{"formula": "hexagonal Os", "sg": "#194", "xc": "revPBE", "DOS near EF (about ±0.2 eV) [states/eV per atom]": 0.614, "average vF [10⁵ m/s]": 7.731}
{"formula": "TiNbRuAl2", "sg": "I4mm", "xc": "GGA-PBEsol", "DOS near EF (about ±0.2 eV) [states/eV per atom]": 0.726}
{"formula": "Co5Ni", "sg": "P2/m", "case": "(001) surface, 18.0 Å film", "xc": "LDA", "DOS near EF (about ±0.2 eV) [states/eV per atom]": 1.166, "spin polarization ratio near the Fermi energy [%]": -68.05, "maximum atom-resolved spin moment [μ_B]": 1.700}
{"formula": "Hf4PtCd", "case": "(100) surface slab, ~12 Å thick ({001} of the parent tetragonal lattice), outermost Hf replaced by Ta", "xc": "GGA-PBE", "DOS near EF (about ±0.2 eV) [states/eV per atom]": 1.210}
{"formula": "IrNiSi2", "sg": "Pmm2", "case": "(110) surface, 8.9 Å film", "xc": "RPBE", "DOS near EF (about ±0.2 eV) [states/eV per atom]": 0.324}
{"formula": "orthorhombic CuTe", "case": "2D sheet, 1-layer-thick film", "xc": "rev-vdW-DF2", "DOS near EF (about ±0.2 eV) [states/eV per atom]": 0.339}
{"formula": "Ta6Mo", "sg": "C2/m", "case": "(001) surface, 7.2 Å film", "xc": "GGA-PBE", "DOS near EF (about ±0.2 eV) [states/eV per atom]": 1.044}
{"formula": "(10-10) Fe2P-type Pt2Ge surface", "case": "t_film = 17.7 Å", "xc": "GGA-PBEsol", "DOS near EF (about ±0.2 eV) [states/eV per atom]": 0.281}
{"formula": "(010) orthorhombic TaNb surface", "sg": "#65", "case": "t_film = 9.3 Å", "xc": "GGA-PBE", "DOS near EF (about ±0.2 eV) [states/eV per atom]": 1.291}
{"formula": "(100) tetragonal CaPd2Ge2 surface", "sg": "#139", "case": "t_film = 4.4 Å", "xc": "GGA-PBE", "DOS near EF (about ±0.2 eV) [states/eV per atom]": 0.735}
{"formula": "TiCrC2", "sg": "R-3m", "case": "(11-20) surface, 7.3 Å film", "xc": "GGA-PBE", "remark": "doubtful", "DOS near EF (about ±0.2 eV) [states/eV per atom]": 0.564}
{"formula": "(11-20) theta-TaN surface", "case": "t_film = 7.3 Å", "xc": "GGA-PBE", "DOS near EF (about ±0.2 eV) [states/eV per atom]": 0.510}
{"formula": "(010) MnP-type PdSi surface", "sg": "#62", "case": "t_film = 3.5 Å", "xc": "GGA-PBE", "DOS near EF (about ±0.2 eV) [states/eV per atom]": 0.504}
{"formula": "(100) tetragonal LaPd2Sb2 surface", "sg": "#129", "case": "t_film = 9.3 Å", "xc": "rev-vdW-DF2", "DOS near EF (about ±0.2 eV) [states/eV per atom]": 0.551}
{"formula": "Hf4NbC5", "sg": "I4/mmm", "case": "(110) surface, 4.6 Å film", "xc": "rev-vdW-DF2", "DOS near EF (about ±0.2 eV) [states/eV per atom]": 0.241}
{"formula": "(11-20) trigonal Si5C surface", "sg": "#156", "case": "t_film = 7.2 Å", "xc": "GGA-PBEsol", "DOS near EF (about ±0.2 eV) [states/eV per atom]": 0.207}
{"formula": "AgAl5", "sg": "P2/m", "case": "(001) surface, 20.8 Å film", "xc": "PBE+D3(BJ)", "remark": "doubtful", "DOS near EF (about ±0.2 eV) [states/eV per atom]": 0.352}
{"formula": "MnCoAl2", "sg": "P4/mmm", "case": "(110) surface, 5.9 Å film", "xc": "r²SCAN", "DOS near EF (about ±0.2 eV) [states/eV per atom]": 0.537, "spin polarization ratio near the Fermi energy [%]": -25.19, "maximum atom-resolved spin moment [μ_B]": 3.481}
{"formula": "Ni2GaBi", "sg": "Pmn21", "case": "(100) surface, 6.1 Å film", "xc": "vdW-DF-C09", "DOS near EF (about ±0.2 eV) [states/eV per atom]": 0.729}
{"formula": "(010) monoclinic IrAl3 surface", "sg": "#12", "case": "t_film = 8.7 Å", "xc": "LDA", "DOS near EF (about ±0.2 eV) [states/eV per atom]": 0.450}
{"formula": "MoC", "case": "(10-10) surface slab, thickness ~10 Å, As replacing the outermost C atoms", "xc": "LDA", "DOS near EF (about ±0.2 eV) [states/eV per atom]": 0.596}
{"formula": "orthorhombic Si2CGe", "sg": "#31", "xc": "RPBE", "DOS near EF (about ±0.2 eV) [states/eV per atom]": 0.110}
{"formula": "(100) orthorhombic AgCuAl surface", "sg": "#44", "case": "t_film = 4.5 Å", "xc": "GGA-PBEsol", "remark": "doubtful", "DOS near EF (about ±0.2 eV) [states/eV per atom]": 0.378}
{"formula": "(111) fcc Sn surface", "case": "t_film = 8.2 Å", "xc": "LDA", "DOS near EF (about ±0.2 eV) [states/eV per atom]": 0.609}
{"formula": "(10-10) hexagonal MgIn5 surface", "sg": "#189", "case": "t_film = 5.0 Å", "xc": "AM05", "remark": "doubtful: the k-mesh, or the interpolation on it, may be too coarse", "DOS near EF (about ±0.2 eV) [states/eV per atom]": 0.714}
{"formula": "(11-20) rhombohedral Ga3In2Sb5 surface", "sg": "#160", "case": "t_film = 6.7 Å", "xc": "GGA-PBEsol", "remark": "doubtful", "DOS near EF (about ±0.2 eV) [states/eV per atom]": 0.066}
{"formula": "CdSnAs2", "sg": "R-3m", "xc": "LDA", "DOS near EF (about ±0.2 eV) [states/eV per atom]": 0.542, "average vF [10⁵ m/s]": 8.046}
{"formula": "W2MoSi6", "case": "(001) surface slab, ~10 Å thick ({100} of the parent tetragonal lattice), outermost W replaced by Hf", "xc": "GGA-PBEsol", "DOS near EF (about ±0.2 eV) [states/eV per atom]": 0.514, "maximum atom-resolved spin moment [μ_B]": 0.012}
{"formula": "rhombohedral NbSe2", "sg": "#166", "xc": "optB88-vdW", "DOS near EF (about ±0.2 eV) [states/eV per atom]": 0.674, "average vF [10⁵ m/s]": 4.002}
{"formula": "orthorhombic K2Au3", "sg": "#71", "xc": "r2SCAN+D4", "DOS near EF (about ±0.2 eV) [states/eV per atom]": 0.197}
{"formula": "(111) L12 MnNi3 surface", "case": "t_film = 4.1 Å", "xc": "RPBE", "DOS near EF (about ±0.2 eV) [states/eV per atom]": 1.112, "spin polarization ratio near the Fermi energy [%]": -63.27, "maximum atom-resolved spin moment [μ_B]": 3.596}
{"formula": "(0001) 2H-Ag surface", "case": "t_film = 12.1 Å", "xc": "WC", "DOS near EF (about ±0.2 eV) [states/eV per atom]": 0.298}